With r2SCAN, we obtain for hydrogen-occupied oxygen vacancy (one H) in a-In-Ga-Sn-O, metal atomic ratio In:Ga:Sn = 4:1:1 (11 electron-trapping sites sampled, Fermi level at the CBM) (remark: a learned potential made the glass; not checked against measurements) a fraction of sites with stable charge state +1 of 100 %. Calculations on interstitial H in amorphous In-Hf oxide (In:Hf = 5:1) (16 sampled sites that can trap electrons, Fermi level at the conduction band minimum) with HSE06 (relaxed in HSE06) (remark: a learned potential made the glass; not checked against measurements) yield a fraction of sites with stable charge state +1 of 100 %. With HSE06 (relaxed in HSE06), we obtain for hydrogen-occupied oxygen vacancy (one H) in a-Al-Sn-Zn-O, metal atomic ratio Al:Sn:Zn = 1:2:4 (6 electron-trapping sites sampled, Fermi level at the CBM) (remark: a learned potential made the glass; not checked against measurements) a fraction of sites with stable charge state +1 of 83 % and a fraction of sites with stable charge state -1 of 17 %.